formula, system, functional, remark, result
Ru on Al sites at the coincidence-matched interface of N-terminated wurtzite AlN(000-1) with NiAl(110), "1 solute per 0.93 nm², 8:11 surface unit cell match, twist angle 12.4°, AlN strain 3.7% and -2.7%", r2SCAN, "not checked against measurements; an idealized interface, with no sites tried inside the AlN; the conductor would break within itself first", free-surface segregation energy from a substitutional site in bulk NiAl (negative if bound) (solute on the NiAl fracture surface) -0.65 eV
"substitutional Ti on Ni sites at the NiAl(110)/TaN(0001) interface (WC-type TaN, Ta-terminated)", "1 solute per 1.51 nm², 13:20 surface unit cell match, twist angle 16.1°, TaN strain 1.5% and -0.6%", r2SCAN, "not checked against measurements; an idealized interface, with no sites tried inside the TaN; the host has moments that may be an artifact; the conductor would break within itself first", free-surface segregation energy from a substitutional site in bulk NiAl (negative if bound) (solute on the TaN fracture surface) -1.26 eV